1. Pb<sub>2</sub>ZnO<sub>3</sub> (space group P4mm): LDA mean electron mass 0.39 m_e
2. TlGaZr<sub>2</sub>O<sub>6</sub> (space group Amm2): PBEsol mean electron mass 0.43 m_e
3. Sr2ZrTiO6 (space group P4mm): r2SCAN+rVV10 (remark: doubtful) mean electron mass 0.73 m_e
4. GaAlAsSb (space group P3m1), biaxial ε<sub>∥</sub> = -1%, (0001) plane: LDA mean electron mass 0.12 m_e